Simulation summary

Compound  Symmetry  Functional  Calculated bandgap energy [eV]
Ge4SnC3  P3m1  DFT (r2SCAN)  0.00